First-principles data

Q: What does r²SCAN give for K2Ca2Ge2O7 (#162)?
A: The ρ is 3.66 g/cm³, the E_hull (compound itself excluded from the hull) is 2 meV per atom and the atomization energy per atom is 4.98 eV per atom.